First-principles data

LAK on r2SCAN geometries gives an O atom (bonded to 2 Ga and 1 Zn; 2.91 Å from the defect) at an O vacancy (charge 0; the missing O was bonded to 1 Ga and 2 Zn; nearest metals Ga at 1.5 Å, Zn at 1.8 Å, Zn at 2.1 Å, Ga at 2.8 Å and Ga at 3.3 Å) in amorphous GaZnO_x (Ga/Zn = 1/1) (remark: such values missed their lab check; a learned potential made the glass; the sign means little, as η is near 1) an oxygen-17 quadrupolar coupling C_Q of 4.04 MHz. HSE06 on r2SCAN geometries gives an O atom (neighbours Ga at 1.92 Å (which has 5 O), Ga at 1.95 Å (3 O), In at 2.19 Å (6 O), In at 2.28 Å (6 O); 3.08 Å from the defect) at an O vacancy with one H 3.2 Å away (charge -1; as H on metal; the missing O was bonded to 2 In, 1 Ga and 1 Zn; the metals nearest to the vacant site are Ga at 1.5 Å, In at 1.9 Å, In at 2.1 Å, Ga at 3.7 Å and In at 3.8 Å) in amorphous In-Ga-Zn oxide (In:Ga:Zn = 4:1:1) (remark: such values missed their lab check; a learned potential made the glass; it may ionize in a larger cell; metals trap two of the electrons, and in HSE06 such forms are almost never as stable as charge +1; includes a lasting rearrangement of the glass) an oxygen-17 quadrupolar coupling C_Q of 2.55 MHz and a quadrupolar asymmetry of 0.70. r2SCAN meta-GGA gives an O atom (bonded to 4 In; 3.79 Å from the defect) at interstitial H (charge +1; as a hydroxyl; nearest metals In at 2.6 Å, In at 2.7 Å, In at 2.8 Å, In at 2.9 Å and In at 3.0 Å) in amorphous InZnO_x (In/Zn = 5/1) (remark: such values missed their lab check; a learned potential made the glass) an oxygen-17 quadrupolar coupling C_Q of -3.28 MHz and a quadrupolar asymmetry of 0.81. HSE06 on r2SCAN geometries gives an O atom (bonded to 3 In and 1 Zn; to 3 In without the defect; 3.08 Å from the defect) at an O vacancy holding two H (charge +2; as one H on metal and a hydroxyl; the missing O was bonded to 3 In and 1 Zn; nearest metals Zn at 1.7 Å, In at 2.0 Å, In at 2.6 Å, In at 3.0 Å and In at 3.6 Å) in amorphous InZnO_x (In/Zn = 1/3) (remark: such values missed their lab check; a learned potential made the glass) an oxygen-17 quadrupolar coupling C_Q of 3.56 MHz. r2SCAN meta-GGA gives an O atom (bonded to 3 Ga; 3.53 Å from the defect) at interstitial H (charge -1; as a hydroxyl; nearest metals Ga at 2.5 Å, Ga at 2.5 Å, Ga at 2.7 Å, Ga at 2.9 Å and Ga at 3.1 Å) in non-crystalline Ga₂O₃ (remark: such values missed their lab check; a learned potential made the glass; metals trap two of the electrons) an oxygen-17 quadrupolar coupling C_Q of 4.25 MHz and a quadrupolar asymmetry of 0.64. LAK on r2SCAN geometries gives an O atom (bonded to 2 In and 1 Zn; 2.44 Å from the defect) at an O vacancy holding one H (charge -1; as H on metal; the missing O was bonded to 3 In and 1 Ga; nearest metals In at 2.2 Å, In at 2.6 Å, Ga at 2.7 Å, In at 2.8 Å and In at 3.3 Å) in amorphous oxide with a metal composition of In:Ga:Zn = 5:1:6 (remark: such values missed their lab check; a learned potential made the glass; it may ionize in a larger cell; metals trap two of the electrons, and in HSE06 such forms are almost never as stable as charge +1) an oxygen-17 quadrupolar coupling C_Q of 2.40 MHz. r2SCAN meta-GGA gives an O atom (bonded to 2 Ga and 1 Zn at 1.81 to 1.98 Å) in amorphous GaZnO_x (Ga/Zn = 2/1) (defect-free, melt-quenched sample 7) (remark: such values missed their lab check; a learned potential made the glass) an oxygen-17 quadrupolar coupling C_Q of 5.42 MHz and a quadrupolar asymmetry of 0.34. LAK on r2SCAN geometries predicts that an O atom (bonded to 1 In and 2 Ga; 3.92 Å from the defect) at interstitial H (charge -1; as a hydroxyl; nearest metals Ga at 2.6 Å, Ga at 2.6 Å, Ga at 2.7 Å, Ga at 2.8 Å and Ga at 3.0 Å) in amorphous InGaO_x (In/Ga = 1/5) (remark: such values missed their lab check; a learned potential made the glass; metals trap two of the electrons, and in HSE06 such forms are almost never as stable as charge +1; includes a lasting rearrangement of the glass) has an oxygen-17 quadrupolar coupling C_Q of 4.60 MHz. HSE06 on r2SCAN geometries gives an O atom (bonded to 3 In and 1 Ga at 1.84 to 2.49 Å) in amorphous oxide with a metal composition of In:Ga:Zn = 3:1:1 (defect-free, melt-quenched sample 5) (remark: such values missed their lab check; a learned potential made the glass; the sign means little, as η is near 1) an oxygen-17 quadrupolar coupling C_Q of 3.77 MHz. HSE06 on r2SCAN geometries gives an O atom (bonded to 3 In at 2.00 to 2.13 Å) in amorphous InGaO_x (In/Ga = 2/1) (defect-free, melt-quenched sample 7) (remark: such values missed their lab check; a learned potential made the glass) an oxygen-17 quadrupolar coupling C_Q of 5.05 MHz. HSE06 on r2SCAN geometries gives an O atom (bonded to 3 In; 3.97 Å from the defect) at interstitial H (charge -1; as a hydroxyl; nearest metals In at 2.6 Å, In at 2.7 Å, In at 2.8 Å, In at 2.8 Å and In at 2.9 Å) in amorphous In2O3 (remark: such values missed their lab check; a learned potential made the glass; metals trap two of the electrons, and in HSE06 such forms are almost never as stable as charge +1; includes a lasting rearrangement of the glass) an oxygen-17 quadrupolar coupling C_Q of 4.81 MHz. r2SCAN meta-GGA gives an O atom (bonded to 2 In and 1 Ga at 1.78 to 2.13 Å) in amorphous oxide with a metal composition of In:Ga:Zn = 1:3:2 (defect-free, melt-quenched sample 8) (remark: such values missed their lab check; a learned potential made the glass) an oxygen-17 quadrupolar coupling C_Q of 5.76 MHz and a quadrupolar asymmetry of 0.42. r2SCAN meta-GGA predicts that an O atom (bonded to 2 Ga and 2 Zn; 3.20 Å from the defect) at an O vacancy holding two H (charge 0; as two H on metals; the missing O was bonded to 4 Zn; nearest metals Zn at 1.8 Å, Zn at 2.1 Å, Zn at 2.4 Å, Zn at 2.8 Å and Ga at 3.4 Å) in amorphous In-Ga-Zn oxide (In:Ga:Zn = 1:3:6) (remark: such values missed their lab check; a learned potential made the glass) has an oxygen-17 quadrupolar coupling C_Q of 3.29 MHz and a quadrupolar asymmetry of 0.69. r2SCAN meta-GGA gives an O atom (bonded to 2 Ga and 2 Zn at 1.86 to 2.16 Å) in amorphous GaZnO_x (Ga/Zn = 5/1) (defect-free, melt-quenched sample 8) (remark: such values missed their lab check; a learned potential made the glass) an oxygen-17 quadrupolar coupling C_Q of 2.56 MHz and a quadrupolar asymmetry of 0.60. LAK on r2SCAN geometries gives an O atom (bonded to 1 In, 2 Ga and 1 Zn; 2.61 Å from the defect) at interstitial H (charge -1; as H on metal; nearest metals Zn at 1.8 Å, In at 1.9 Å, Ga at 2.9 Å, Zn at 2.9 Å and In at 3.1 Å) in amorphous oxide with a metal composition of In:Ga:Zn = 1:4:1 (remark: such values missed their lab check; a learned potential made the glass; usually not the lowest form at this charge) an oxygen-17 quadrupolar coupling C_Q of 1.17 MHz. HSE06 on r2SCAN geometries gives an O atom (bonded to 1 In and 2 Ga; 3.13 Å from the defect) at interstitial H (charge +1; as a hydroxyl; nearest metals In at 2.5 Å, Ga at 2.5 Å, Zn at 2.9 Å, In at 2.9 Å and In at 3.1 Å) in amorphous oxide with a metal composition of In:Ga:Zn = 5:1:3 (remark: such values missed their lab check; a learned potential made the glass; includes a lasting rearrangement of the glass) an oxygen-17 quadrupolar coupling C_Q of 5.43 MHz. LAK on r2SCAN geometries predicts that an O atom (neighbours Zn at 1.90 Å (which has 4 O), Zn at 1.94 Å (5 O), In at 2.23 Å (5 O); 2.6 Å from the defect) at interstitial H (charge -1; as H on metal; nearest metals Zn at 1.6 Å, In at 2.0 Å, Zn at 2.7 Å, Zn at 2.8 Å and Zn at 3.1 Å) in amorphous oxide with a metal composition of In:Ga:Zn = 4:2:3 (remark: such values missed their lab check; a learned potential made the glass; usually not the lowest form at this charge; includes a lasting rearrangement of the glass; the sign means little, as η is near 1) has an oxygen-17 quadrupolar coupling C_Q of -2.24 MHz and a quadrupolar asymmetry of 0.99. r2SCAN meta-GGA predicts that an O atom (bonded to 1 Ga and 3 Zn; 3.72 Å from the defect) at interstitial H (charge -1; as a hydroxyl; nearest metals Zn at 2.5 Å, Ga at 2.5 Å, Zn at 2.6 Å, Zn at 2.7 Å and Zn at 3.0 Å) in amorphous GaZnO_x (Ga/Zn = 1/2) (remark: such values missed their lab check; a learned potential made the glass; metals trap two of the electrons, and in HSE06 such forms are almost never as stable as charge +1; includes a lasting rearrangement of the glass) has an oxygen-17 quadrupolar coupling C_Q of 2.03 MHz and a quadrupolar asymmetry of 0.60. r2SCAN meta-GGA predicts that an O atom (bonded to 3 Ga at 1.87 to 1.95 Å) in amorphous oxide with a metal composition of In:Ga:Zn = 2:3:1 (defect-free, melt-quenched sample 4) (remark: such values missed their lab check; a learned potential made the glass) has an oxygen-17 quadrupolar coupling C_Q of 5.65 MHz and a quadrupolar asymmetry of 0.48. HSE06 on r2SCAN geometries gives an O atom (bonded to 2 In and 1 Ga at 1.95 to 2.15 Å) in amorphous In-Ga oxide (In:Ga = 1:2) (defect-free, quenched sample 4) (remark: such values missed their lab check; a learned potential made the glass) an oxygen-17 quadrupolar coupling C_Q of 5.75 MHz. r2SCAN meta-GGA predicts that an O atom (bonded to 4 In; 2.73 Å from the defect) at an O vacancy holding one H (charge +1; as H on metal; the missing O was bonded to 3 In and 1 Zn; nearest metals In at 2.1 Å, In at 2.2 Å, In at 2.5 Å, Zn at 2.7 Å and In at 3.6 Å) in amorphous In-Zn oxide (In:Zn = 2:1) (remark: such values missed their lab check; a learned potential made the glass; includes a lasting rearrangement of the glass) has an oxygen-17 quadrupolar coupling C_Q of -2.10 MHz and a quadrupolar asymmetry of 0.83. r2SCAN meta-GGA predicts that an O atom (bonded to 2 Ga and 1 Zn at 1.83 to 2.01 Å) in amorphous GaZnO_x (Ga/Zn = 1/5) (defect-free, melt-quenched sample 3) (remark: such values missed their lab check; a learned potential made the glass) has an oxygen-17 quadrupolar coupling C_Q of 5.11 MHz and a quadrupolar asymmetry of 0.89. LAK on r2SCAN geometries gives an O atom (bonded to 1 In and 2 Ga; 2.77 Å from the defect) at an O vacancy with one H 2.1 Å away (charge -1; as H on metal; the missing O was bonded to 1 In and 2 Ga; the metals nearest to the vacant site are Ga at 1.4 Å, In at 1.7 Å, Ga at 2.5 Å, Ga at 3.4 Å and Ga at 3.4 Å) in amorphous InGaO_x (In/Ga = 1/1) (remark: such values missed their lab check; a learned potential made the glass; the structure isn't a minimum in HSE06; metals trap two of the electrons, and in HSE06 such forms are almost never as stable as charge +1) an oxygen-17 quadrupolar coupling C_Q of 5.42 MHz. HSE06 on r2SCAN geometries predicts that an O atom (bonded to 2 In and 2 Zn at 1.96 to 2.25 Å) in amorphous InZnO_x (In/Zn = 1/2) (defect-free, melt-quenched sample 5) (remark: such values missed their lab check; a learned potential made the glass) has an oxygen-17 quadrupolar coupling C_Q of -3.81 MHz.